Q: What does rev-vdW-DF2 give for the reaction chd* → cyclo[CH2CHCHCHCHCH]* + H* on Rh(111) precovered with 1.9 (MeCp) per nm² (1.57 nm² cell, chd: 1,3-cyclohexadiene) (remark: this method missed its lab check on clean surfaces' barriers; any barrier to entering the layer is left out; the saddle is mainly another motion than the bond's breaking)?
A: The energy of the transition state relative to the gas-phase reactant is -1.77 eV.

Q: What does RPBE//rev-vdW-DF2 give for H2O(a) → OH(a) + H(a) on Ru(10-15) precovered with 0.6 p-cymene/nm² (1.69 nm² cell, cymene: p-cymene) (remark: the search may have missed a lower arrangement of the layer; any barrier to entering the layer is left out)?
A: The energy of the transition state relative to the gas-phase reactant is 0.62 eV.

Q: What does optB88-vdW//rev-vdW-DF2 give for the reaction Ru(EtCp)2* → Ru(cyclo[C(CHCH3)CHCHCHCH])(EtCp)* + H* on Al-terminated RuAl(100) precovered with 13.6 H per nm² (slab area 1.61 × 10⁻¹⁴ cm² per cell) (remark: the same calculation in rev-vdW-DF2 missed its lab check on clean surfaces' barriers; any barrier to entering the layer is left out)?
A: The energy of the transition state relative to the gas-phase reactant is -0.72 eV.

Q: What does optB88-vdW//rev-vdW-DF2 give for the reaction Rh(CH2CHCH2)(CO)2* → Rh(CO)2* + CH2CHCH2* on Si-terminated MnP-type RhSi(011) (axes b < a < c) precovered with 20.2 Rh per nm² (slab area 1.58 × 10⁻¹⁴ cm² per cell) (remark: the same calculation in rev-vdW-DF2 missed its lab check on clean surfaces' barriers; the surface itself rearranges)?
A: The energy of the transition state relative to the gas-phase reactant is -4.31 eV and the energy of the transition state less that on the clean surface, both relative to the gas is -1.63 eV.

Task: estimate the RPBE//rev-vdW-DF2 result for the dissociation (CH3)3CNH2* → (CH3)3CNH* + H* on the Mo(110) surface precovered with 1.1 toluene molecules per nm² (slab area 1.75 × 10⁻¹⁴ cm² per cell) (remark: any barrier to entering the layer is left out).
Answer: energy of the transition state relative to the gas-phase reactant 0.72 eV

Task: estimate the RPBE//rev-vdW-DF2 result for the reaction Sc(acac)3* → Sc(acac)2* + acac* on Al/Sc-terminated Al3Sc(111) precovered with 4.9 CH3 per nm² (2.03 nm² cell, acac: acetylacetonate) (remark: DFT didn't follow the whole path).
Answer: energy of the transition state relative to the gas-phase reactant 3.68 eV

Task: estimate the r2SCAN+rVV10//rev-vdW-DF2 result for the reaction H2* → 2 H* on Co/Si-terminated CoSi(100) precovered with 8.5 Cl per nm² (1.17 nm² cell) (remark: the same calculation in rev-vdW-DF2 missed its lab check on clean surfaces' barriers; the surface itself rearranges; any barrier to entering the layer is left out; the slab's lower magnetic state isn't used).
Answer: energy of the transition state relative to the gas-phase reactant -0.12 eV

Task: estimate the optB88-vdW//rev-vdW-DF2 result for the reaction Al(CH3)3* → Al(CH3)2* + CH3* on Al/Ni-terminated NiAl(110) precovered with 2.4 dmap per nm² (1.64 nm² cell, dmap: 1-dimethylamino-2-propoxide) (remark: the same calculation in rev-vdW-DF2 missed its lab check on clean surfaces' barriers; the layer has a lower arrangement that the search missed; the saddle has no imaginary mode on a rigid slab; any barrier to entering the layer is left out).
Answer: energy of the transition state relative to the gas-phase reactant -0.27 eV

Q: What does RPBE//rev-vdW-DF2 give for the reaction SiH3CH3* → CH3* + SiH3* on Si-terminated tetragonal MoSi2(112) precovered with 19.4 Mo per nm² (1.24 nm² cell)?
A: The energy of the transition state relative to the gas-phase reactant is -0.81 eV.

Q: What does r2SCAN+rVV10//rev-vdW-DF2 give for H2* → 2 H* on aluminum-terminated Al3Ta(110) precovered with 8.6 chlorine atoms per square nanometre (slab area 1.4 × 10⁻¹⁴ cm² per cell) (remark: the same calculation in rev-vdW-DF2 missed its lab check on clean surfaces' barriers; the layer has a lower arrangement that the search missed; the surface itself rearranges; may include a further rebuilding of the surface; the saddle is mainly another motion than the bond's breaking)?
A: The energy of the transition state relative to the gas-phase reactant is 0.70 eV.

Q: What does RPBE//rev-vdW-DF2 give for the reaction CH3CHCH2* → CH2CHCH2* + H* on Si-terminated PtSi(011) (axes b < a < c) precovered with 12.7 Pt per nm² (slab area 1.58 × 10⁻¹⁴ cm² per cell) (remark: the layer has a lower arrangement that the search missed; the surface itself rearranges; counts from the reactant's rearranged layer; the layer is metastable)?
A: The energy of the transition state relative to the gas-phase reactant is 0.38 eV.

Task: estimate the rev-vdW-DF2 result for the reaction Si3H8* → SiH3SiH2* + SiH3* on Si-terminated tetragonal WSi2(112) precovered with 8.0 Cl per nm² (1.24 nm² cell) (remark: this method missed its lab check on clean surfaces' barriers; the layer has a lower arrangement that the search missed; the surface itself rearranges; counts from the reactant's rearranged layer; the top may be too high, as its layer is in a higher form than the reactant's; may include a further rebuilding of the surface).
Answer: energy of the transition state relative to the gas-phase reactant 1.61 eV and energy of the transition state less that on the clean surface, both relative to the gas 1.65 eV